Simulation summary

Compound & Symmetry & System & Functional & Remark & ΔV/V$_0$ at shear strain γ = 12.2% [%] & ΔV/V$_0$ at shear strain γ = 14% [%] \\
\hline
CuPd & No. 221 & (110)[1-11] shear loading, all other σ$_{ij}$ = 0 & r2SCAN meta-GGA & past the first instability in r2SCAN & 0.2 & 0.2 \\